Simulation summary

According to B2GP-PLYP-D3(BJ)//ωB97X-D3(BJ), electron-impact ion-pair formation from gas-phase MoCl(CO)2 giving Mo(CO)2⁺ and Cl⁻ (remark: not checked against measurements; a ground state's spin is unsure) has a thermochemical onset at 0 K of 7.79 eV.
At the ωB97M-V//ωB97X-D3(BJ) level, the gas-phase dissociative electron attachment e⁻ + Sb(OEt) → Sb + OEt⁻ (remark: not checked against measurements) shows a thermochemical onset at 0 K of 0.90 eV.
According to CCSD(T)//ωB97X-D3(BJ), the TaI⁺ + I + 2e⁻ channel in electron ionization of gaseous TaI2 (remark: not checked against measurements; includes a large, rough spin-orbit shift; a ground state's spin is unsure) has a thermochemical onset at 0 K of 10.86 eV.
According to ωB97M-V//ωB97X-D3(BJ), the gas-phase dissociative electron attachment e⁻ + InMeF(dmp) → InMe(dmp) + F⁻ (dmp: 3-dimethylaminopropyl) (remark: not checked against measurements) has a thermochemical onset at 0 K of 2.14 eV.
At the r2SCAN-D4//ωB97X-D3(BJ) level, the gas-phase dissociative electron attachment e⁻ + GeH3(NEt2) → GeH2(NEt2)⁻ + H (remark: not checked against measurements) shows a thermochemical onset at 0 K of 1.74 eV.
According to r2SCAN-D4//ωB97X-D3(BJ), the gas-phase dissociative ionization e⁻ + SiCpCl → SiCl + Cp⁺ + 2 e⁻ (remark: not checked against measurements) has a thermochemical onset at 0 K of 11.27 eV.
According to PBE0-D3(BJ)//ωB97X-D3(BJ), the gas-phase dissociative ionization e⁻ + CFBrI → CBrI⁺ + F + 2 e⁻ (remark: not checked against measurements) has a thermochemical onset at 0 K of 12.70 eV.
According to r2SCAN-D4//ωB97X-D3(BJ), the gas-phase dissociative ionization e⁻ + Ta(NtBu)(NMe2)2 → Ta(NtBu)(NMe2)⁺ + NMe2 + 2 e⁻ (remark: not checked against measurements) has a thermochemical onset at 0 K of 9.73 eV.
At the ωB97M-V//ωB97X-D3(BJ) level, the dipolar dissociation (DD) channel e⁻ + SiCl3(NCO) → [NCO]⁻ + [SiCl3]⁺ + e⁻ (gas phase) (remark: not checked against measurements) shows a thermochemical onset at 0 K of 9.38 eV.
According to r2SCAN-D4//ωB97X-D3(BJ), the gas-phase dissociative ionization e⁻ + SnPhCl3 → SnPhCl2 + Cl⁺ + 2 e⁻ (remark: not checked against measurements) has a thermochemical onset at 0 K of 16.69 eV.
According to PBE0-D3(BJ)//ωB97X-D3(BJ), the gas-phase dissociative electron attachment e⁻ + MgCp2 → MgCp⁻ + Cp (remark: not checked against measurements) has a thermochemical onset at 0 K of 2.42 eV.
At the r2SCAN-D4//ωB97X-D3(BJ) level, the gas-phase ion-pair formation e⁻ + SiMe2(iPr) → SiMe(iPr)⁺ + CH3⁻ + e⁻ (remark: not checked against measurements) shows a thermochemical onset at 0 K of 10.13 eV.